PET-MAD-S 1.6 (machine-learned potential) gives Pt₂IrLa₃ (No. 12) a K_0 of 84 GPa.

PBEsol predicts that Cu₂Co₅ (No. 71) has a K_0 of 216 GPa.

PET-OMat-S+D3(BJ) (machine-learned potential) predicts that Al₃ZnMg₂Sb₃Te₃ (No. 8) has a K_0 of 47 GPa.

PET-MAD-S 1.6 (machine-learned potential) predicts that Ga₂CuLiSe₄ (No. 121) has a K_0 of 52 GPa.

SevenNet-0+D3(BJ) (machine-learned potential) predicts that Na4AlGaF10 (C2/m) has a K_0 of 50 GPa.

r²SCAN predicts that Sc₃Ca₂Se₆ (No. 12) has a K_0 of 56 GPa.

PET-MAD-S 1.6 (machine-learned potential) gives Ag₂ScY₃ (No. 123) a K_0 of 55 GPa.

SG4 predicts that InCs₂Cl₅ (No. 107) has a K_0 of 8 GPa.

r²SCAN gives Ba2Ru2AsP (Imma) a K_0 of 35 GPa.

MACE-MPA-0+D3(BJ) (machine-learned potential) gives BiCa₂AsO₆ (No. 36) a K_0 of 73 GPa.

PET-OMat-S (machine-learned potential) predicts that Zr3Ti2C4N (Imm2) has a K_0 of 223 GPa.

PBEsol gives Zn₂Hg₂CdTe₅ (No. 5) a K_0 of 45 GPa.

PBEsol predicts that SnCu₈Ge (No. 89) has a K_0 of 125 GPa.

SevenNet-l3i5+D3(BJ) (machine-learned potential) predicts that AlIn₂Te₃ (No. 12) has a K_0 of 22 GPa.

MACE-MPA-0 (machine-learned potential) gives IrCa₃O₆ (No. 148) a K_0 of 94 GPa.

PET-MAD-S 1.6+D3(BJ) (machine-learned potential) gives ZrHf₃S₂Se₆ (No. 6) a K_0 of 34 GPa.

SevenNet-l3i5 (machine-learned potential) gives IrPTe (P21/c) a K_0 of 136 GPa.

MACE-MPA-0 (machine-learned potential) gives rosiaite (PbSb₂O₆) a K_0 of 88 GPa.

PET-OMat-S (machine-learned potential) predicts that InPbCsCl₆ (No. 149) has a K_0 of 12 GPa.

PET-OMat-S (machine-learned potential) gives AlN (No. 216) a K_0 of 190 GPa. Measurements on AlN (P63mc) find a bulk modulus of 201 GPa (ceramic, hot pressed, 1% porosity).

PET-OMat-S (machine-learned potential) gives Ni₅CoRu₆W₂Ti₂ (No. 121) a K_0 of 236 GPa.

r²SCAN predicts that Sn₄AgAuNiCo (No. 8) has a K_0 of 103 GPa.

PBEsol gives ScNi2Cu4 (I4/mmm) a K_0 of 159 GPa.

Stillinger-Weber (force field) gives Zn4HgSeTe4 (P1) a K_0 of 57 GPa.

HSE06 gives VScYAsO₈ (No. 119) a K_0 of 144 GPa.

PBEsol predicts that Ti₃HfMg₂O₁₀ (No. 8) has a K_0 of 166 GPa.

MACE-MPA-0 (machine-learned potential) gives ZnCdMg₆O₈ (No. 12) a K_0 of 147 GPa.

MACE-MPA-0 (machine-learned potential) gives AgCu₃Th₄As₄O₄ (No. 121) a K_0 of 127 GPa.

PET-OMat-S (machine-learned potential) gives Rb4Al3InGa2 (Imm2) a K_0 of 18 GPa.

PBEsol predicts that Au₄ScCa (No. 123) has a K_0 of 104 GPa.

PBEsol predicts that In10Sn4Bi (I4/m) has a K_0 of 31 GPa.

PET-OMAD-S (machine-learned potential) gives ZnZrHf₂P (No. 36) a K_0 of 116 GPa.